Simulation summary

Task: estimate the r2SCAN meta-GGA result for RhAs2 (rhodium diarsenide) (P21/c, No. 14).
Answer: formation energy -0.57 eV per atom

Q: What does r2SCAN meta-GGA give for SrRh3 (R-3m, No. 166)?
A: The mean Bader charge (Sr) is 1.32 e and the mean Bader charge (Rh) is -0.44 e.

Task: estimate the r2SCAN meta-GGA result for Ni8Si2As (Immm, No. 71).
Answer: formation energy -0.33 eV per atom

Q: What does r2SCAN meta-GGA give for V2H (C2/m)?
A: The nearest neighbours (V–H) is 1.78 Å.

Q: What does r2SCAN meta-GGA give for Ca5MnP4 (Cm, No. 8)?
A: The nearest neighbours (Mn–P) is 2.50 Å and the nearest neighbours (Ca–P) is 2.66 Å.

Task: estimate the r2SCAN+rVV10 result for Mg2TeSe (I-42d, No. 122).
Answer: volume 29.5 Å³ per atom

Task: estimate the r2SCAN meta-GGA result for RhIrPt (P3m1, No. 156).
Answer: states at Fermi level with spin-orbit coupling 1.26 per eV per atom and cohesive energy with spin-orbit coupling 5.59 eV/atom

Task: estimate the r2SCAN meta-GGA result for RuRh5Al6 (Immm, No. 71).
Answer: plasma frequency 4.25 eV, rms Fermi velocity 7.80 ×10⁵ m/s, resistivity times mean free path 25.5 ×10⁻¹⁶ Ω m², lowest plasma frequency 4.14 eV, highest plasma frequency 4.46 eV and resistivity times mean free path along best axis 23.8 ×10⁻¹⁶ Ω m²

Task: estimate the r2SCAN + spin-orbit coupling result for Sr2MnGaO5 (Fmmm, No. 69).
Answer: magnetic anisotropy constant 0.88 MJ/m³ and magnetic anisotropy energy 0.66 meV per magnetic atom

Task: estimate the HSE06 hybrid DFT result for aragonite-type AmBO3.
Answer: calculated band gap 3.40 eV

Task: estimate the r2SCAN+rVV10 result for C17H15ClO5 (P-1).
Answer: energy above hull 249 meV/atom, cohesive energy 5.03 eV/atom and density 1.54 g/cm³

Task: estimate the r2SCAN meta-GGA result for Ba2ZrIrO6 (Fm-3m) (remark: metallic, and in good metals electrons carry most of the heat).
Answer: bulk over shear modulus 2.03, longitudinal sound speed 6.14 km/s, transverse sound speed 3.35 km/s, mean sound speed 3.73 km/s, Debye temperature 463 K and minimum lattice thermal conductivity 1.2 W/(m K)

Q: What does r2SCAN+rVV10 give for C4H8ClLiO2 (P212121, No. 19)?
A: The field gradient Vzz (Li) is -0.043 ×10²¹ V/m², the field gradient's asymmetry (Li) is 0.85, the quadrupole coupling size (Li) is 0.041 MHz, the highest NQR line (Li) is 0.023 MHz, the field gradient Vzz (Cl) is 2.25 ×10²¹ V/m² and the field gradient's asymmetry (Cl) is 0.81.

Task: estimate the r2SCAN meta-GGA result for PtPb2 (I4/mcm, No. 140).
Answer: electrons per atom (filled shells, Pt 5d) 9.1, band centre from the Fermi level (filled shells, Pt 5d) -2.99 eV, electrons per atom (filled shells, Pb 6s) 1.8, band centre from the Fermi level (filled shells, Pb 6s) -8.17 eV, electrons per atom (filled shells, Pb 6p) 2.2 and band centre from the Fermi level (filled shells, Pb 6p) -3.33 eV

Q: What does r2SCAN meta-GGA give for FeNi6Zn5 (Cmmm)?
A: The states at the Fermi level is 0.35 per eV per atom.

Q: What does r2SCAN meta-GGA give for Sc2Fe3Si5 (P4/mnc)?
A: The bulk modulus is 159 GPa.

Task: estimate the r2SCAN meta-GGA result for Mn2TaGa (Fm-3m, No. 225).
Answer: states at Fermi level with spin-orbit coupling 0.61 per eV per atom

Q: What does r2SCAN+rVV10 give for scheelite-type NH4TcO4?
A: The electrons per atom (filled shells, N 2p) is 4.2, the band centre from the valence band top (filled shells, N 2p) is -6.17 eV, the electrons per atom (filled shells, H 1s) is 0.4, the band centre from the valence band top (filled shells, H 1s) is -6.27 eV, the electrons per atom (filled shells, Tc 4d) is 4.2 and the band centre from the valence band top (filled shells, Tc 4d) is -3.88 eV.

Task: estimate the r2SCAN+rVV10 result for Pr3PtI3 (I4132, No. 214).
Answer: nearest neighbours (Pr–Pt) 2.90 Å and nearest neighbours (Pr–I) 3.29 Å

Task: estimate the r2SCAN meta-GGA result for Zr2ZnP (P21/m, No. 11).
Answer: interband ε2 (3 eV) 13 and interband ε2 (5 eV) 8.3

Q: What does r2SCAN meta-GGA give for inverse Heusler Fe2CrGa?
A: The magnetisation is 0.44 T and the spin polarisation at Fermi level is -45 %.
When Fe2CrGa (L2_1, Fm-3m) is measured, the saturation moment per atom is 0.65 μB.

Task: estimate the r2SCAN+rVV10 result for ThNBr (thorium nitride bromide) (P4/nmm, No. 129).
Answer: quadrupole coupling size (N) 0.292 MHz, highest NQR line (N) 0.219 MHz, field gradient Vzz (Br) -2.40 ×10²¹ V/m², field gradient's asymmetry (Br) 0.00, quadrupole coupling size (Br) 17.9 MHz and highest NQR line (Br) 8.95 MHz

Q: What does r2SCAN+U give for Li3V(HPO4)(PO4)(OH) (C2/m, No. 12)?
A: The effective density of valence states at 300 K is 1.2e+21 per cm³, the distance to the next valence band of its spin is 0.00 eV and the distance to the valence top of the other spin is 1.62 eV.

Q: What does r2SCAN+rVV10 give for TiGeTe (P4/nmm)?
A: The field gradient Vzz (Ti) is 0.16 ×10²¹ V/m², the field gradient's asymmetry (Ti) is 0.00, the quadrupole coupling size (Ti) is 0.957 MHz, the highest NQR line (Ti) is 0.205 MHz, the field gradient Vzz (Ge) is -13.1 ×10²¹ V/m² and the field gradient's asymmetry (Ge) is 0.00.